DFT results

formula  space group  system  method  remark  result
gaseous ScH(NEtMe)2  -  name: bis(ethylmethylamido)hydridoscandium  ωB97M-V without VV10//ωB97X-D3(BJ)  not checked against measurements  electronic contribution to the mean static polarizability 20.4 Å^3
In2O3 (amorphous)  -  hydroxyl's H at interstitial H (charge -1; with two electrons trapped on metals)  r²SCAN  such values missed their lab check, which had only other elements; a learned potential made the glass; most sites may ionize in a larger cell; some sites aren't minima in HSE06; most sites include a lasting rearrangement of the glass; most sites are probably less stable than at charge +1  ²H nuclear quadrupole coupling constant C_Q (mean absolute value, 35 sites) 0.235 MHz; ²H quadrupole coupling e²qQ/h (C_Q), smallest magnitude among 35 sites 0.140 MHz; highest absolute value of C_Q(²H) across 35 sites 0.303 MHz; spread (1 s.d.) in the absolute value of the nuclear quadrupole coupling constant C_Q of ²H among 35 sites 0.049 MHz; mean absolute value of C_Q(H-2) over the 4 sites where its O neighbour is bonded to 2 In 0.267 MHz; mean absolute value of C_Q(H-2) over the 30 sites where its O neighbour is bonded to 3 In 0.231 MHz
the gas-phase ligand exchange InF3 + SiCl(CH3)3 → InClF2 + SiF(CH3)3  -  -  PBE0-D3(BJ)//ωB97X-D3(BJ)  not checked against measurements  enthalpic barrier at 298 K from infinitely separated reactants along the singlet reaction path -37.7 kJ/mol
H-terminated Ge(111) with one H per top-layer Ge atom  -  etch step (*Ge)2GeBr2 + Br2(g) → (*Ge)GeBr3 + *GeBr (Br2 breaking the Ge-Ge back bond; once the site has reacted with 1 HBr), periodic surface cell, 1.25 nm² in area  rev-vdW-DF2//r²SCAN+rVV10  not checked against measurements  E_rxn at the lowest-energy site found, separated reactants → product -0.98 eV
low quartz (SiO2)  -  lithium-carbon pair (Li_{i}–C_{O}), charge -1, atom: C with 3 Si at 1.75 to 1.77 Å, part of the defect  r²SCAN ΔSCF  such values missed their lab check  C 1s binding energy minus that of carbon substituting for silicon in charge state 0 -11.53 eV; initial-state contribution to the C 1s core-level shift relative to substitutional C on the Si site in charge state 0 -10.40 eV; C 1s XPS shift due to final-state effects (referenced to carbon substituting for silicon in the 0 charge state) -1.13 eV
vertically stacked bilayer of ZrSSe over PtSe2 (ZrSSe ordered S-Zr-Se from below) in AbC BcA stacking  -  stacking sequence read from the bottom up, capital letters denote anions, lattice-matched by strain  rev-vdW-DF2  not checked against measurements; sensitive to the choice of valence shells  stacking energy relative to AbC AbC 25.66 meV per unit cell; vertical separation between the closest atomic planes of neighboring layers 3.029 Å
(001)-oriented o-Hf0.5Zr0.5O2 (Pca2_1) between two shorted LaNiO3(001) electrodes terminated by NiO2 planes  -  8 cation planes thick, ordered alloy, cubic perovskite LaNiO3 strained to fit the film, abrupt single-domain model, polarization counted from cubic fluorite  PBEsol with a finer k-mesh on r²SCAN+rVV10 geometries  the same calculation in r2SCAN+rVV10 missed its lab check; the electrode is strained by up to 6.2%; an electrode reconstructed; a band edge is near the Fermi level in r2SCAN+rVV10, so carriers may spill into the film; includes any change in the interface's bonding  n-type SBH difference between polarization states (away from minus toward the electrode) 0.01 eV
(-111) face of β-ZrF4  -  reaction Zr* + 4 F* + H2(g) → Zr vacancy + ZrHF3(g) + HF(g) at a top Zr atom (originally bonded to 6 F), periodic surface cell, 1.80 nm² in area  r²SCAN+rVV10  this method missed its lab check on which materials etch  net reaction energy per atom removed 5.00 eV
amorphous InGaZnO4 surface carrying 6.9 × 10¹⁴ OH/cm²  -  band of the bend of OH bonded to Ga and W (the lower in wavenumber of 2 such; one mode per cell) at the reacting site before the step O-WF5* + H2O → O-WF4(OH)* + HF (earlier: WF6 binds at O-H and loses F as HF), computational cell 1.2 nm² in area  rev-vdW-DF2  not checked against measurements; one small patch, and a learned potential made the glass  surface-normal component of the infrared intensity per cell 60 km/mol
hydroxylated wurtzite ZnO(0001) with 5.6 bridging OH per nm²  -  etch step *Zn + *OH + HF(g) + NH3(g) → *Zn-F + H2O(g) + NH3(g) (HF turning OH into H2O, with NH3 as the proton's relay), simulation box with 1.08 nm² in-plane area  rev-vdW-DF2//r²SCAN+rVV10  not checked against measurements; a better way to the gas may need less; the polar slab has an unscreened field  combined desorption energy of the two volatile products 1.83 eV
rutile (TiO2)  -  hydrogen-aluminum pair (H_{i}–Al_{Ti}), charge -1, spin 1/2, about C1 symmetry, nucleus: Al with 6 O at 1.87 to 1.97 Å, part of the defect, 3.49 Å from the atom with the most spin  HSE  the isotropic part lacks core polarization  smallest-magnitude principal value of the ²⁷Al hyperfine tensor -0.19 MHz; principal ²⁷Al hyperfine coupling of second-largest magnitude -0.23 MHz; aluminum-27 A-tensor principal value with the largest magnitude 0.83 MHz
TaP  I41md  free-standing 0.57 nm thick (001) film, 4 atomic layers, unlike faces with the top one Ta-terminated, with 9 F atoms/nm² adsorbed in an ordered layer on the top face, 300 K, current along the more conductive in-plane <100> axis  PBEsol on rescaled r²SCAN geometries  not checked against measurements  width-normalised Sharvin conductance G_Sh/W 5.62 G₀/nm; G_ballistic/A 0.769 ×10¹⁵ S/m²; ballistic conductance per area normalized to the bulk value 15.1; conductivity relative to bulk at the same constant relaxation time 12.3
interstitial-type O defect near the boundary of non-crystalline Al2O3 on non-crystalline InGaZnO4  -  on the a-InGaZnO4 side, 4.4 Å from interface 1, bonds: 2 O at charge +2, 2 Ga and 1 Zn at charge -2  r²SCAN  one site in one model; includes a wider rearrangement of the stack; the defect moves or rebonds away from this site; not converged with the cell's size; the same calculation in HSE06 missed its lab check  U_eff (q = -1) 0.00 eV
α-Ti  P63/mmc, #194  platinum-vacancy complex (VTi–PtTi), at the lowest point of the migration energy curve  GGA-PBEsol  -  m_loc (solute) 0.0 Bohr magnetons; ΔM_tot (defective minus pristine cell) 0.0 Bohr magnetons
β-Ga2O3 (C2/m) with Ta on 2.5% of the Ga sites (9.5×10²⁰ cm⁻³)  -  periodic array of neutral dopants, site beside 6 O, at the undoped r2SCAN lattice, site symmetry m, no spin-orbit coupling  LAK on r²SCAN geometries  not checked against measurements  CBM weight on Ta 19 %; CB edge exchange splitting (minority spin minus majority spin) 0.106 eV
a-InGaZnO (In:Ga:Zn = 3:1:2)  -  Zn atom (bonded to 3 O and 1 H; to 4 O without the defect; 1.87 Å from the defect) at an O vacancy with one H 2.8 Å away (charge -1; as H on metal; the missing O was bonded to 2 In, 1 Ga and 1 Zn; the metals nearest to the vacant site are In at 1.5 Å, In at 2.1 Å, Zn at 2.2 Å, Ga at 2.2 Å and Ga at 3.4 Å)  LAK on r²SCAN geometries  such values missed their lab check; a learned potential made the glass; metals trap two of the electrons, and in HSE06 such forms are almost never as stable as charge +1  C_Q(⁶⁷Zn) 35.4 MHz
isolated Ni adatom at a close-packed step edge of Cu(100)  -  -  transition-state theory on r²SCAN+rVV10  this method missed its lab check on barriers  rate constant k(25 °C) per path for descent of the step by hopping 0.00012 s⁻¹; rate constant k(100 °C) per path for descent of the step by hopping 0.25 s⁻¹; rate constant k(250 °C) per path for descent of the step by hopping 1600 s⁻¹; rate constant k(400 °C) per path for descent of the step by hopping 210000 s⁻¹
amorphous InGaO_x (In/Ga = 1/2)  -  O atom (bonded to 2 In and 1 Ga; 3.94 Å from the defect) at interstitial H (charge +1; as a hydroxyl; nearest metals Ga at 2.3 Å, In at 2.4 Å, In at 2.6 Å, Ga at 2.7 Å and In at 2.9 Å)  LAK on r²SCAN geometries  such values missed their lab check; a learned potential made the glass  ¹⁷O quadrupolar coupling constant C_Q 5.64 MHz
a shorted capacitor of polar (Pca21) Hf0.5Zr0.5O2 (001) between W(110) electrodes  -  8 cation planes thick, ordered alloy, bcc W strained to fit the film, abrupt single-domain model, polarization counted from cubic fluorite, with Zr in place of all the outermost cations at its top interface, polarized away from the top interface  r²SCAN+rVV10  not checked against measurements  ratio of the out-of-plane polarization in the middle of the film to that of the bulk 107 %
ligand redistribution MoH(O)2Br(g) + SiH4(g) → MoH2(O)2(g) + SiH3Br(g)  -  -  ωB97X-D3(BJ)  -  distance between the newly bonded Mo and H atoms in the first product 1.72 Å; Mayer bond order (MBO) of the newly formed Mo–H bond in the first product 0.94; q_Hirshfeld(Mo) in product 1 0.86 e; Si–Br internuclear separation for the new bond in the second-listed product 2.21 Å; Mayer bond order (MBO) of the newly formed Si–Br bond in the second product 1.13; charge on the silicon centre in the second product by Hirshfeld partitioning 0.31 e
reaction AlH3(N(CH3)3)* → AlH3* + N(CH3)3* on Al-terminated RuAl(100) precovered with 1.9 chd per nm²  -  1.61 nm² cell, chd: 1,3-cyclohexadiene  r²SCAN+rVV10//rev-vdW-DF2  the same calculation in rev-vdW-DF2 missed its lab check on clean surfaces' barriers; only an estimate, as no saddle converged; the clean surface's cell may differ in width  transition-state destabilization relative to the clean surface, both energies referenced to the gas (positive = less stable) 0.11 eV
diamond cubic Si  -  lithium-gold pair (Li_{i}–Au_{Si}), charge +1, spin 3/2, about C3v symmetry, nucleus: Si with 4 Si at 2.35 to 2.36 Å, 5.86 Å from the atom with the most spin, mean of 3 alike  r²SCAN on HSE06 geometries  the ground state is unsure  Voronoi atomic spin population ρ 0.038 electrons
NiSi2  Fm-3m, #225  V_Ni–N complex, N adjacent to 3 Si  r²SCAN+rVV10 on rescaled r²SCAN geometries  not checked against measurements  interstitial N–vacancy binding energy without zero-point correction (positive = attractive) 1.24 eV; N–vacancy binding energy (relative to interstitial N, positive for attraction, with r2SCAN ZPE correction) 1.24 eV
splitting of surface-bound SiCl3OH into adsorbed SiCl2OH and one chlorine adatom on the silicon-terminated (110) face of Mo3Si precovered with 11.8 oxygen atoms per square nanometer  -  slab area 1.35 × 10⁻¹⁴ cm² per cell  optB88-vdW//rev-vdW-DF2  the same calculation in rev-vdW-DF2 missed its lab check on clean surfaces' barriers; the layer has a lower arrangement that the search missed; the surface itself rearranges; the clean surface's value is doubtful  transition-state destabilization relative to the clean surface, both energies referenced to the gas (positive = less stable) 0.54 eV